Calculated properties

r²SCAN ΔSCF gives a F-for-O substitution next to a Si vacancy defect in alpha-quartz silica (P3_221, trigonal) (charge -1, atom: F with 1 Si at 1.58 Å, part of the defect) (remark: such values missed their lab check, which had only other elements) a F 1s BE shift referenced to the fluorine-on-oxygen defect with charge +1 of -4.58 eV, an initial-state contribution to the F 1s core-level shift relative to substitutional F on the O site in charge state +1 of -4.86 eV and a final-state component of the F 1s CLS (vs. F_O with q = +1) of 0.28 eV.